Q: What does r2SCAN+rVV10 give for a rearranged form of bare C54-TiSi2(001), after adsorbing 0.6 Cl per nm² (surface area of 1.57 nm² per cell) (remark: a rebuilt layer, which a real surface needn't reach; from a provisional projection)?
A: The average ICOHP per intact back bond to Si or Ti prior to modification, for surface Ti subsequently coordinated by 1 added Cl is -1.90 eV and the mean ICOHP of the unbroken Ti–Si and Ti–Ti backbonds after surface modification (surface Ti bound to 1 of the added Cl atoms) is -1.88 eV.